Calculations on Pd_Ag in AgLi3 (No. 194) (dopant: Pd, 25%) with DFT-PBE yield a DOS within ~0.4 eV of E_F of 0.352 states/eV per atom. With SCAN, we obtain for Co7Ge6Zr4 (No. 229) a DOS within ~0.4 eV of E_F of 0.458 states/eV per atom. With r²SCAN+rVV10, we obtain for N substituting for S (next to 3 Ta) in TaNbS4 (P-6m2) (1 in 16) (remark: doubtful) a DOS within ~0.4 eV of E_F of 0.625 states/eV per atom. With r²SCAN+rVV10, we obtain for C2Si3 (No. 166) a DOS within ~0.4 eV of E_F of 0.135 states/eV per atom. Calculations on Al2RhRu (No. 123) with DFT-PBEsol (remark: doubtful) yield a DOS within ~0.4 eV of E_F of 0.401 states/eV per atom. With DFT-PBEsol, we obtain for In_Mo in bcc molybdenum (1/32 substitution) a DOS within ~0.4 eV of E_F of 0.607 states/eV per atom. Calculations on Zn_Al (next to 8 Al and 4 Mg) in Al3Mg (No. 65) (1/24 substitution) with DFT-PBE yield a DOS within ~0.4 eV of E_F of 0.351 states/eV per atom. Calculations on C2Ge2Si3Sn (No. 160) with PBE+D3 yield a DOS within ~0.4 eV of E_F of 0.135 states/eV per atom. Calculations on CoMnNi6 (No. 123) with revPBE yield a DOS within ~0.4 eV of E_F of 1.145 states/eV per atom, a spin polarisation of the electronic states near the Fermi level of -52.24 % and a largest local magnetic moment (spin contribution) of 3.345 μB. With DFT-PBE, we obtain for Va_Al[0] in AlCHfNb (No. 164) (supercell of 32 atoms) a DOS within ~0.4 eV of E_F of 0.455 states/eV per atom. Calculations on Va_Zr[0] (site 2 of 2) in HfN5Zr4 (No. 12) (supercell of 30 atoms) with DFT-PBE yield a DOS within ~0.4 eV of E_F of 0.276 states/eV per atom. With DFT-PBEsol, we obtain for C4NbTa3 (No. 65) a DOS within ~0.4 eV of E_F of 0.321 states/eV per atom. With DFT-PBEsol, we obtain for Ga_Pt in CoPtSi2 (No. 31) (1/8 substitution) a DOS within ~0.4 eV of E_F of 0.293 states/eV per atom. With DFT-r2SCAN, we obtain for vanadium diselenide (No. 164) (+1.5% biaxial strain in the (0001) plane) a DOS within ~0.4 eV of E_F of 0.506 states/eV per atom and a largest local magnetic moment (spin contribution) of 1.180 μB. In experiments on Fe0.5Ni0.5 (alloy, Fm-3m), the ordered moment is 2.6 μB (for Fe, neutron diffraction and magnetometry). With DFT-PBE, we obtain for FeNi (No. 166) a DOS within ~0.4 eV of E_F of 1.017 states/eV per atom, a spin polarisation of the electronic states near the Fermi level of -57.44 % and a largest local magnetic moment (spin contribution) of 2.608 μB. Calculations on S substituting for Se in CuSe2 (Pa-3) (6.25% S) with DFT-PBEsol yield a DOS within ~0.4 eV of E_F of 0.559 states/eV per atom. With DFT-PBEsol, we obtain for Va_Y[0] in rock-salt yttrium antimonide (supercell of 32 atoms) a DOS within ~0.4 eV of E_F of 0.292 states/eV per atom. Calculations on B_N (next to 2 Ti and 4 Zr) in N2TiZr (No. 10) (1/16 substitution) with DFT-PBEsol yield a DOS within ~0.4 eV of E_F of 0.361 states/eV per atom. Calculations on R8 germanium (No. 148) with AM05 yield a DOS within ~0.4 eV of E_F of 0.137 states/eV per atom. Calculations on N_C in cubic titanium carbide (1/27 substitution) with DFT-PBEsol yield a DOS within ~0.4 eV of E_F of 0.159 states/eV per atom. Calculations on Ga_Al in B20 AlPt (dopant: Ga, 6.25%) with optB86b-vdW (remark: doubtful) yield a DOS within ~0.4 eV of E_F of 0.181 states/eV per atom. With GFN1-xTB (tight binding), we obtain for Cl_S (site 2 of 3) in S8Ti5 (No. 12) (1/16 substitution) (remark: doubtful: it relaxed to a cell whose proportions differ from the given one's by over 8%) a DOS within ~0.4 eV of E_F of 1.669 states/eV per atom. With BLYP, we obtain for C8GeSi10Sn (No. 1) a DOS within ~0.4 eV of E_F of 0.079 states/eV per atom. Calculations on Cu_W[0] in Al5CuMoW (No. 123) (supercell of 32 atoms) with optB88-vdW yield a DOS within ~0.4 eV of E_F of 0.222 states/eV per atom.